compound  symmetry  system  theory  result
ordered Zr₀.₅Ti₀.₅Se₂  P2/m  -  LDA  D(E) averaged from about 0.2 eV below to about 0.2 eV above EF 0.223 states/eV per atom
Cu₄Al₃  I4/mmm  using the Ti₃Cu₄ cell parameters  SCAN  D(E) averaged from about 0.2 eV below to about 0.2 eV above EF 0.185 states/eV per atom
ScHfAu4Si2  Amm2  -2.4% biaxial strain in the (001) plane  r²SCAN+SOC  D(E) averaged from about 0.2 eV below to about 0.2 eV above EF 0.253 states/eV per atom
ZrRuSi  Imm2  -  PBEsol  D(E) averaged from about 0.2 eV below to about 0.2 eV above EF 0.935 states/eV per atom; energy per atom referenced to the Pnma structure 242.2 meV per atom